Simulation summary

With r²SCAN, we obtain for the recoil ejection of Si(NH3) from the surface of β-Si3N4(0001) with 6.0 NH2 and 6.0 NH per nm², then modified (added HCl: 0.7 per nm²) (kick along the outward normal to the group Si(NH3) as a whole, which has 3 Si-N bonds to the surface and whose Si lies 2.70 Å below the highest atom, 1.50 nm² cell at 0 K) a mean Si-N bond length between it and the substrate before the kick of 1.70 angstrom, a Si-N interatomic distance within the group, before the kick of 1.84 angstrom, a pre-kick mean N-H bond length in the group of 1.04 angstrom, a Q_Bader(group) before recoil of 3.04 e, a QTAIM charge of the kicked Si atom prior to the kick of 3.07 e and a mean Bader charge ⟨q_N⟩ of its bonding partners before the recoil of -2.21 e.